formula  system  theory  remark  log10 of the uptake rate on W(110) over that on SiO2 (150 °C)  log10 of the uptake rate on W(110) over that on SiO2 (250 °C)  log10 of the uptake rate on W(110) over that on SiO2 (350 °C)
bare W(110) versus amorphous SiO2 with 4.1 OH per nm²  initial uptake of (cyclopentadienyl)tris(dimethylamido)hafnium after the inhibitor benzaldehyde (100 Pa; a full layer wherever it stays), precursor at 10 Pa  transition-state theory on rev-vdW-DF2//r²SCAN+rVV10 (no better than guessing on published processes)  this method missed its lab check on sticking probabilities; first steps on ideal surfaces, not a film's selectivity; one patch of a glass that a learned potential made; the slab has a lower form; this approach missed its lab check on selectivity; uptake on W(110) is rough  -12.1  -11.9  -11.7